Simulation summary

| Formula | Space group | Method | Calculated band gap [eV] |
|---|---|---|---|
| zinc blende titanium monocarbide | - | GW (G0W0@PBEsol) | 0.91 |
| MgGeO2 | C2/m | HSE06@PBE | 3.45 |